When Zr segregated to the coincidence interface between Cu(111) and Ti(0001) (Γ = 1/0.66 atoms/nm², 4:3 interface supercell, twisted by 30°, Ti lattice strained -0.6% and -0.6%) is calculated with RPBE (remark: the same calculation in r2SCAN missed its lab check; an idealized interface, with no sites tried inside the Ti; the conductor would break within itself first), the Rice-Wang change in the work of separation per solute atom (negative if embrittling) (solute on the Ti fracture surface) is 0.72 eV.